DFT results

TlFeGaF6 [P42nm] by r²SCAN → max. atomic spin moment ms 3.720 μ_B
ordered In0.25Al0.75N [Cm, No. 8], -3% uniaxial strain along [010] by GGA-PBEsol → effective mass of electrons 0.24 m_0